Computed values

DFT (LDA) predicts that a (110) superlattice of perovskite BaTiO3 and BaZrO3 (1 and 1 cation planes in turn, stress-free) (remark: not checked against measurements) has a formation energy relative to 0.5 perovskite BaTiO$_3$ + 0.5 perovskite BaZrO$_3$ of 14.4 meV per formula unit.